| Formula | Space group | Theory | Result |
|---|---|---|---|
| intermetallic YRhAu2 | I4/mmm | LDA | C13 128.7 GPa; C33 226.5 GPa; C44 77.14 GPa; Poisson's ratio from the Hill-averaged bulk and shear moduli 0.335; longitudinal sound velocity v_l (polycrystalline) 4.189 km s⁻¹; polycrystalline shear wave velocity 2.088 km s⁻¹ |
| Co4PtNi4 | I4/mmm | PBEsol | C13 195.2 GPa; C33 321.6 GPa; C44 165.3 GPa; largest on-site spin moment 1.725 Bohr magnetons; Poisson's ratio from the Hill-averaged bulk and shear moduli 0.294; longitudinal sound velocity v_l (polycrystalline) 5.930 km s⁻¹ |